We ran r²SCAN on an O atom (of a hydroxyl; neighbours Zn at 2.00 Å (which has 4 O), In at 2.16 Å (5 O), In at 2.60 Å (6 O); H at 0.977 Å; 0.98 Å from the defect) at interstitial H (charge +1; as a hydroxyl; nearest metals Zn at 2.3 Å, In at 2.5 Å, Zn at 2.8 Å, In at 2.9 Å and Zn at 3.1 Å) in melt-quenched amorphous InGaZnO4 (quench rate 270 K/ps) (remark: such values missed their lab check; a learned potential made the glass) and found that its quadrupole coupling C_Q of ¹⁷O is -5.53 MHz and its field-gradient asymmetry η is 0.57.